Calculated properties

formula, space group, case, method, remark, result
SnZnCu₂SeTe₃, Cm, -, PET-OMAD-S (machine-learned potential), -, shear modulus (Hill average) 20.34 GPa; Young's modulus (Hill average) 54.17 GPa; Poisson's ratio (Hill average) 0.331; longitudinal speed of sound in a polycrystal 3.660 km/s; transverse speed of sound in a polycrystal 1.838 km/s; elastic Debye temperature 205.5 K
ordered ZnSe₀.₅Te₀.₅, Cm, "(010)-oriented surface, 6.2 Å slab", HSE06, -, electron affinity 3.30 eV
In7FeSe8, P3m1, close pair, r2SCAN+rVV10, doubtful: it includes the strain energy of another functional's geometry, interaction energy of the pair (negative for attraction) 0.062 eV
Cs₂P₃, Fmmm, -, rSCAN, doubtful: it includes the strain energy of another functional's geometry, formation energy -0.58 eV/atom